Computed values

* Li2In2GeSe6 [Cc]: HSE06+D3 formation energy -0.81 eV/atom
* Ag₂GeS₃ [Cmc2₁]: r²SCAN formation energy -0.29 eV/atom [measured: formation enthalpy = -0.342 eV/atom (298 K, EMF)]